a-In–Ga–Zn–O with cation ratio In:Ga:Zn = 4:1:1, O atom (bonded to 4 In; 3.00 Å from the defect) at an O vacancy with one H 2.5 Å away (charge -1; as H on metal; the missing O was bonded to 4 In; the metals nearest to the vacant site are In at 1.9 Å, In at 2.0 Å, In at 2.0 Å, In at 2.4 Å and In at 3.7 Å) by HSE06 on r²SCAN geometries (remark: such values missed their lab check; a learned potential made the glass; the structure isn't a minimum in HSE06; it may ionize in a larger cell; metals trap two of the electrons, and in HSE06 such forms are almost never as stable as charge +1; includes a lasting rearrangement of the glass; the sign means little, as η is near 1) => quadrupole coupling C_Q of ¹⁷O 2.31 MHz
a-In–Ga–Zn–O with cation ratio In:Ga:Zn = 2:1:2, O atom (bonded to 2 In and 2 Zn; to 2 In and 1 Zn without the defect; 3.06 Å from the defect) at an O vacancy holding one H (charge +1; as H on metal; the missing O was bonded to 1 In, 1 Ga and 1 Zn; nearest metals Ga at 1.7 Å, In at 2.3 Å, Zn at 2.4 Å, In at 3.3 Å and Zn at 3.3 Å) by HSE06 on r²SCAN geometries (remark: such values missed their lab check; a learned potential made the glass) => quadrupole coupling C_Q of ¹⁷O -2.27 MHz
a-In–Ga–Zn–O with cation ratio In:Ga:Zn = 1:2:1, O atom (bonded to 2 Ga and 1 Zn; 3.28 Å from the defect) at an O vacancy holding one H (charge +1; as H on metal; the missing O was bonded to 2 Ga and 1 Zn; nearest metals Ga at 1.6 Å, Zn at 2.6 Å, Ga at 2.7 Å, Ga at 2.9 Å and Ga at 3.1 Å) by r2SCAN (remark: such values missed their lab check; a learned potential made the glass) => quadrupole coupling C_Q of ¹⁷O 5.58 MHz, field-gradient asymmetry η 0.51
a-InGaO (In:Ga = 3:1), O atom (bonded to 3 In and 1 Ga at 1.82 to 2.35 Å), defect-free quenched configuration #5 by HSE06 on r²SCAN geometries (remark: such values missed their lab check; a learned potential made the glass) => quadrupole coupling C_Q of ¹⁷O -3.04 MHz
a-InZnO (In:Zn = 1:2), O atom (bonded to 1 In and 3 Zn; 3.49 Å from the defect) at interstitial H (charge -1; as H on metal; nearest metals Zn at 1.7 Å, Zn at 1.7 Å, Zn at 2.6 Å, Zn at 2.7 Å and Zn at 2.9 Å) by HSE06 on r²SCAN geometries (remark: such values missed their lab check; a learned potential made the glass; usually not the lowest form at this charge; includes a lasting rearrangement of the glass; the sign means little, as η is near 1) => quadrupole coupling C_Q of ¹⁷O -3.10 MHz
amorphous In-Ga-Zn oxide (In:Ga:Zn = 3:1:2), O atom (neighbours Ga at 1.95 Å (which has 4 O), In at 2.15 Å (5 O), In at 2.17 Å (6 O), Zn at 2.28 Å (4 O); 2.02 Å from the defect) at an O vacancy holding one H (charge -1; as H on metal; the missing O was bonded to 1 In and 2 Zn; nearest metals Zn at 1.8 Å, Zn at 2.0 Å, In at 2.1 Å, In at 3.3 Å and Ga at 3.4 Å) by HSE06 on r²SCAN geometries (remark: such values missed their lab check; a learned potential made the glass; it may ionize in a larger cell; metals trap two of the electrons, and in HSE06 such forms are almost never as stable as charge +1) => quadrupole coupling C_Q of ¹⁷O 2.68 MHz, field-gradient asymmetry η 0.66
a-In–Ga–Zn–O with cation ratio In:Ga:Zn = 10:1:1, O atom (bonded to 2 In and 1 Ga at 1.84 to 2.14 Å), defect-free quenched configuration #5 by r2SCAN (remark: such values missed their lab check; a learned potential made the glass) => quadrupole coupling C_Q of ¹⁷O 4.68 MHz, field-gradient asymmetry η 0.23
Ga2O3 in the amorphous phase, O atom (bonded to 3 Ga; 2.60 Å from the defect) at an O vacancy holding two H (charge 0; as two H on metals; the missing O was bonded to 3 Ga; nearest metals Ga at 1.9 Å, Ga at 2.2 Å, Ga at 2.6 Å, Ga at 2.7 Å and Ga at 2.9 Å) by HSE06 on r²SCAN geometries (remark: such values missed their lab check; a learned potential made the glass) => quadrupole coupling C_Q of ¹⁷O 6.15 MHz
amorphous Ga-Zn oxide (Ga:Zn = 1:5), O atom (bonded to 4 Zn; 3.32 Å from the defect) at an O vacancy holding one H (charge -1; as H on metal; the missing O was bonded to 5 Zn; nearest metals Zn at 2.0 Å, Zn at 2.0 Å, Zn at 2.2 Å, Zn at 2.4 Å and Zn at 2.5 Å) by r2SCAN (remark: such values missed their lab check; a learned potential made the glass; it may ionize in a larger cell; metals trap two of the electrons, and in HSE06 such forms are almost never as stable as charge +1) => quadrupole coupling C_Q of ¹⁷O 3.44 MHz, field-gradient asymmetry η 0.22
a-GaZnO (Ga:Zn = 1:1), O atom (bonded to 2 Ga and 1 Zn; 3.21 Å from the defect) at an O vacancy holding one H (charge -1; as H on metal; the missing O was bonded to 2 Ga and 1 Zn; nearest metals Ga at 1.8 Å, Ga at 1.8 Å, Zn at 2.4 Å, Zn at 3.0 Å and Zn at 3.3 Å) by r2SCAN (remark: such values missed their lab check; a learned potential made the glass; metals trap two of the electrons) => quadrupole coupling C_Q of ¹⁷O -3.21 MHz, field-gradient asymmetry η 0.87
a-InGaO (In:Ga = 2:1), O atom (bonded to 1 In and 2 Ga; 2.83 Å from the defect) at an O vacancy holding one H (charge +1; as H on metal; the missing O was bonded to 3 In and 1 Ga; nearest metals In at 2.2 Å, In at 2.2 Å, In at 2.2 Å, Ga at 2.3 Å and Ga at 4.0 Å) by HSE06 on r²SCAN geometries (remark: such values missed their lab check; a learned potential made the glass) => quadrupole coupling C_Q of ¹⁷O 4.87 MHz
a-InZnO (In:Zn = 2:1), O atom (neighbours In at 2.12 Å (which has 6 O), In at 2.12 Å (3 O), In at 2.13 Å (5 O), In at 2.42 Å (6 O); 2.65 Å from the defect) at an O vacancy holding two H (charge 0; as two H on metals; the missing O was bonded to 4 In; nearest metals In at 1.7 Å, In at 2.4 Å, In at 2.4 Å, In at 2.8 Å and Zn at 3.7 Å) by HSE06 on r²SCAN geometries (remark: such values missed their lab check; a learned potential made the glass; includes a lasting rearrangement of the glass) => quadrupole coupling C_Q of ¹⁷O 3.17 MHz, field-gradient asymmetry η 0.49
a-In–Ga–Zn–O with cation ratio In:Ga:Zn = 2:3:1, O atom (bonded to 1 In and 2 Ga; 3.24 Å from the defect) at an O vacancy (charge +2; the missing O was bonded to 1 In and 2 Ga; nearest metals In at 2.0 Å, Ga at 2.3 Å, Ga at 2.5 Å, Ga at 3.5 Å and Ga at 3.7 Å) by r2SCAN (remark: such values missed their lab check; a learned potential made the glass; includes a lasting rearrangement of the glass) => quadrupole coupling C_Q of ¹⁷O 5.56 MHz, field-gradient asymmetry η 0.47
a-GaZnO (Ga:Zn = 1:2), O atom (bonded to 2 Ga and 1 Zn; 2.82 Å from the defect) at interstitial H (charge -1; as H on metal; nearest metals Zn at 1.7 Å, Ga at 1.7 Å, Ga at 2.7 Å, Zn at 2.8 Å and Zn at 3.1 Å) by HSE06 on r²SCAN geometries (remark: such values missed their lab check; a learned potential made the glass; usually not the lowest form at this charge) => quadrupole coupling C_Q of ¹⁷O 3.32 MHz
a-GaZnO (Ga:Zn = 5:1), O atom (bonded to 3 Ga and 1 Zn; 3.50 Å from the defect) at interstitial H (charge +1; as a hydroxyl; nearest metals Ga at 2.4 Å, Ga at 2.4 Å, Ga at 2.6 Å, Zn at 2.7 Å and Zn at 3.1 Å) by LAK on r²SCAN geometries (remark: such values missed their lab check; a learned potential made the glass) => quadrupole coupling C_Q of ¹⁷O 3.77 MHz
amorphous In-Ga-Zn oxide (In:Ga:Zn = 5:1:6), O atom (bonded to 1 In and 3 Zn; 2.74 Å from the defect) at an O vacancy with one H 3.3 Å away (charge -1; as H on metal; the missing O was bonded to 2 In and 2 Zn; the metals nearest to the vacant site are In at 1.6 Å, Zn at 1.8 Å, Zn at 2.0 Å, Zn at 2.3 Å and Zn at 3.6 Å) by HSE06 on r²SCAN geometries (remark: such values missed their lab check; a learned potential made the glass; it may ionize in a larger cell; metals trap two of the electrons, and in HSE06 such forms are almost never as stable as charge +1) => quadrupole coupling C_Q of ¹⁷O -4.93 MHz
a-In–Ga–Zn–O with cation ratio In:Ga:Zn = 1:1:4, O atom (bonded to 1 Ga and 4 Zn; to 1 Ga and 3 Zn without the defect; 3.39 Å from the defect) at an O vacancy holding one H (charge -1; as H on metal; the missing O was bonded to 1 Ga and 2 Zn; nearest metals Zn at 1.4 Å, Ga at 1.8 Å, Zn at 2.0 Å, Zn at 3.4 Å and In at 3.6 Å) by r2SCAN (remark: such values missed their lab check; a learned potential made the glass; it may ionize in a larger cell; metals trap two of the electrons, and in HSE06 such forms are almost never as stable as charge +1) => quadrupole coupling C_Q of ¹⁷O 3.14 MHz, field-gradient asymmetry η 0.34
a-InGaO (In:Ga = 1:2), O atom (bonded to 4 In; to 3 In without the defect; 3.74 Å from the defect) at an O vacancy holding one H (charge -1; as H on metal; the missing O was bonded to 1 In and 3 Ga; nearest metals Ga at 1.4 Å, Ga at 2.0 Å, Ga at 2.3 Å, In at 3.1 Å and Ga at 3.3 Å) by HSE06 on r²SCAN geometries (remark: such values missed their lab check; a learned potential made the glass; metals trap two of the electrons, and in HSE06 such forms are almost never as stable as charge +1) => quadrupole coupling C_Q of ¹⁷O -3.97 MHz
a-In–Ga–Zn–O with cation ratio In:Ga:Zn = 1:4:1, O atom (bonded to 1 In and 2 Ga; 1.92 Å from the defect) at an O vacancy with one H 2.5 Å away (charge +1; as H on metal; the missing O was bonded to 3 Ga; the metals nearest to the vacant site are Ga at 1.8 Å, Ga at 2.2 Å, Ga at 2.3 Å, Zn at 2.8 Å and Ga at 3.1 Å) by r2SCAN (remark: such values missed their lab check; a learned potential made the glass) => quadrupole coupling C_Q of ¹⁷O 5.69 MHz, field-gradient asymmetry η 0.56
a-In–Ga–Zn–O with cation ratio In:Ga:Zn = 3:1:1, O atom (bonded to 3 In and 1 Zn; 2.74 Å from the defect) at an O vacancy (charge 0; the missing O was bonded to 2 In, 1 Ga and 1 Zn; nearest metals Ga at 1.4 Å, In at 2.0 Å, In at 2.2 Å, Zn at 2.6 Å and Ga at 3.2 Å) by HSE06 on r²SCAN geometries (remark: such values missed their lab check; a learned potential made the glass; it may ionize in a larger cell) => quadrupole coupling C_Q of ¹⁷O 3.19 MHz
In2O3 in the amorphous phase, O atom (bonded to 3 In; to 4 In without the defect; 3.37 Å from the defect) at an O vacancy (charge 0; the missing O was bonded to 4 In; nearest metals In at 2.0 Å, In at 2.2 Å, In at 2.5 Å, In at 2.5 Å and In at 3.4 Å) by HSE06 on r²SCAN geometries (remark: such values missed their lab check; a learned potential made the glass; it may ionize in a larger cell) => quadrupole coupling C_Q of ¹⁷O 5.41 MHz
amorphous In-Ga-Zn oxide (In:Ga:Zn = 3:2:1), O atom (bonded to 1 In and 3 Ga; 2.81 Å from the defect) at an O vacancy holding one H (charge -1; as H on metal; the missing O was bonded to 2 In and 2 Ga; nearest metals Ga at 1.6 Å, Ga at 1.7 Å, In at 2.5 Å, In at 2.9 Å and In at 3.5 Å) by LAK on r²SCAN geometries (remark: such values missed their lab check; a learned potential made the glass; metals trap two of the electrons, and in HSE06 such forms are almost never as stable as charge +1; includes a lasting rearrangement of the glass) => quadrupole coupling C_Q of ¹⁷O 2.21 MHz
a-InGaO (In:Ga = 1:5), O atom (bonded to 3 Ga; 2.87 Å from the defect) at an O vacancy holding one H (charge -1; as H on metal; the missing O was bonded to 1 In and 2 Ga; nearest metals Ga at 1.8 Å, In at 2.1 Å, Ga at 2.1 Å, Ga at 3.4 Å and Ga at 3.6 Å) by HSE06 on r²SCAN geometries (remark: such values missed their lab check; a learned potential made the glass; metals trap two of the electrons, and in HSE06 such forms are almost never as stable as charge +1) => quadrupole coupling C_Q of ¹⁷O 5.72 MHz
a-InGaO (In:Ga = 1:1), O atom (bonded to 3 In and 1 Ga; to 1 In and 2 Ga without the defect; 3.60 Å from the defect) at interstitial H (charge -1; as a hydroxyl; nearest metals Ga at 2.5 Å, In at 2.5 Å, In at 2.7 Å, In at 2.7 Å and In at 2.8 Å) by r2SCAN (remark: such values missed their lab check; a learned potential made the glass; it may ionize in a larger cell; metals trap two of the electrons, and in HSE06 such forms are almost never as stable as charge +1; includes a lasting rearrangement of the glass) => quadrupole coupling C_Q of ¹⁷O -2.81 MHz, field-gradient asymmetry η 0.36
amorphous InGaZnO4 quenched at 3 K/ps, O atom (bonded to 4 In; 3.84 Å from the defect) at an O vacancy holding one H (charge +1; as H on metal; the missing O was bonded to 2 In and 2 Zn; nearest metals Zn at 1.9 Å, In at 2.0 Å, Zn at 2.3 Å, In at 2.4 Å and Ga at 3.4 Å) by r2SCAN (remark: such values missed their lab check; a learned potential made the glass) => quadrupole coupling C_Q of ¹⁷O 1.24 MHz, field-gradient asymmetry η 0.49
a-In–Ga–Zn–O with cation ratio In:Ga:Zn = 1:3:6, O atom (bonded to 1 In, 1 Ga and 1 Zn; 3.43 Å from the defect) at an O vacancy (charge 0; the missing O was bonded to 1 In, 1 Ga and 2 Zn; nearest metals In at 1.6 Å, Ga at 1.9 Å, Zn at 2.1 Å, Zn at 2.1 Å and Zn at 3.5 Å) by HSE06 on r²SCAN geometries (remark: such values missed their lab check; a learned potential made the glass) => quadrupole coupling C_Q of ¹⁷O 3.32 MHz
a-In–Ga–Zn–O with cation ratio In:Ga:Zn = 1:1:2, O atom (bonded to 2 In and 1 Ga; 3.63 Å from the defect) at interstitial H (charge -1; as a hydroxyl; nearest metals Ga at 2.3 Å, Zn at 2.5 Å, Ga at 2.5 Å, Ga at 2.8 Å and Zn at 3.0 Å) by LAK on r²SCAN geometries (remark: such values missed their lab check; a learned potential made the glass; metals trap two of the electrons, and in HSE06 such forms are almost never as stable as charge +1; includes a lasting rearrangement of the glass) => quadrupole coupling C_Q of ¹⁷O 5.15 MHz
amorphous In-Zn oxide (In:Zn = 5:1), O atom (bonded to 4 In at 2.12 to 2.25 Å), defect-free, quenched sample 5 by HSE06 on r²SCAN geometries (remark: such values missed their lab check; a learned potential made the glass) => quadrupole coupling C_Q of ¹⁷O 2.47 MHz
a-In–Ga–Zn–O with cation ratio In:Ga:Zn = 5:1:3, O atom (bonded to 4 In; 3.17 Å from the defect) at interstitial H (charge -1; as a hydroxyl; nearest metals In at 2.5 Å, In at 2.6 Å, In at 2.6 Å, Ga at 2.7 Å and Zn at 3.0 Å) by HSE06 on r²SCAN geometries (remark: such values missed their lab check; a learned potential made the glass; it may ionize in a larger cell; metals trap two of the electrons, and in HSE06 such forms are almost never as stable as charge +1) => quadrupole coupling C_Q of ¹⁷O -3.06 MHz
a-InZnO (In:Zn = 1:5), O atom (bonded to 4 Zn; 3.67 Å from the defect) at interstitial H (charge -1; as a hydroxyl; nearest metals Zn at 2.4 Å, Zn at 2.6 Å, Zn at 2.7 Å, Zn at 2.9 Å and Zn at 3.0 Å) by r2SCAN (remark: such values missed their lab check; a learned potential made the glass; it may ionize in a larger cell; metals trap two of the electrons, and in HSE06 such forms are almost never as stable as charge +1) => quadrupole coupling C_Q of ¹⁷O -3.30 MHz, field-gradient asymmetry η 0.43
a-In–Ga–Zn–O with cation ratio In:Ga:Zn = 2:1:3, O atom (bonded to 2 In and 2 Zn; 3.81 Å from the defect) at interstitial H (charge -1; as a hydroxyl; nearest metals Zn at 2.4 Å, Ga at 2.4 Å, In at 2.6 Å, In at 2.8 Å and Zn at 3.0 Å) by r2SCAN (remark: such values missed their lab check; a learned potential made the glass; metals trap two of the electrons, and in HSE06 such forms are almost never as stable as charge +1) => quadrupole coupling C_Q of ¹⁷O -2.00 MHz, field-gradient asymmetry η 0.63
a-GaZnO (Ga:Zn = 2:1), O atom (bonded to 1 Ga and 2 Zn; 2.90 Å from the defect) at interstitial H (charge -1; as a hydroxyl; nearest metals Ga at 2.5 Å, Zn at 2.5 Å, Zn at 2.5 Å, Zn at 2.6 Å and Ga at 2.7 Å) by LAK on r²SCAN geometries (remark: such values missed their lab check; a learned potential made the glass; metals trap two of the electrons; includes a lasting rearrangement of the glass) => quadrupole coupling C_Q of ¹⁷O 3.87 MHz